DFT results

polar orthorhombic (Pca21) Hf0.5Zr0.5O2 with Ga on 3.12% of the cation sites, Sc on 3.12% of the cation sites and compensating vacancies on 1.56% of the O sites, stress-free, one quasi-random Hf15Zr15GaScO63 cell, uniform polarization reversal through the tetragonal structure
functional: r²SCAN+rVV10
mean travel of the anions relative to the cations: 0.519 Å
effective charge of an anion over its travel: -1.96 e

wurtzite GaN with La on 8.33% of the cation sites, (0001) film at +3% biaxial strain, one quasi-random Ga44La4N48 cell, uniform polarization reversal through the layered hexagonal structure
functional: r²SCAN+rVV10
mean travel of the anions relative to the cations: 1.167 Å
effective charge of an anion over its travel: -3.08 e

polar orthorhombic (Pca21) ZrO2 with Sr on 3.12% of the cation sites and compensating vacancies on 1.56% of the O sites, (111) film at -2% biaxial strain, one quasi-random Zr31SrO63 cell, uniform polarization reversal through the tetragonal structure
functional: r²SCAN+rVV10
mean travel of the anions relative to the cations: 0.555 Å
effective charge of an anion over its travel: -1.98 e

Ga,F-codoped polar orthorhombic ZrO2 (Pca2₁) with Ga on 3.12% of cation sites and F on 1.56% of anion sites, stress-free, one quasi-random Zr31GaO63F cell, uniform polarization reversal through the tetragonal structure
functional: r²SCAN+rVV10
mean travel of the anions relative to the cations: 0.544 Å
effective charge of an anion over its travel: -1.94 e

V,N-codoped polar orthorhombic HfO2 (Pca2₁) with V on 3.12% of cation sites and N on 1.56% of anion sites, stress-free, one quasi-random Hf31VO63N cell, uniform polarization reversal with oxygen crossing the cation planes, through Pbcm
functional: r²SCAN+rVV10
mean travel of the anions relative to the cations: 0.701 Å
effective charge of an anion over its travel: -2.05 e

Ca-Ta co-doped wurtzite AlN with 16.7% Ca and 8.33% Ta on the cation sites, stress-free, one quasi-random Al36Ca8Ta4N48 cell, uniform polarization reversal through the layered hexagonal structure
functional: r²SCAN+rVV10
mean travel of the anions relative to the cations: 1.173 Å
effective charge of an anion over its travel: -3.04 e

polar o-HfO2 with 3.12% of the cations replaced by Te, stress-free, one quasi-random Hf31TeO64 cell, uniform polarization reversal with oxygen crossing the cation planes, through Pbcm
functional: r²SCAN+rVV10
mean travel of the anions relative to the cations: 0.698 Å
effective charge of an anion over its travel: -2.07 e

polar orthorhombic (Pca21) Hf0.5Zr0.5O2 with Si on 6.25% of the cation sites, stress-free, one quasi-random Hf15Zr15Si2O64 cell, uniform polarization reversal with oxygen crossing the cation planes, through Pbcm
functional: r²SCAN+rVV10
mean travel of the anions relative to the cations: 0.833 Å
effective charge of an anion over its travel: -2.04 e